Computed values

According to rev-vdW-DF2//r²SCAN+rVV10, the reaction Ti(NMe2)3* + F* → Ti vacancy + TiF(NMe2)3(g) at a top Ti atom (originally bonded to 4 O and 2 F) on fluorinated anatase TiO2(101) (10.3 F nm⁻²) (1.16 nm² cell) (remark: not checked against measurements; a state may be metastable) has an E_des of the etch product of 2.47 eV.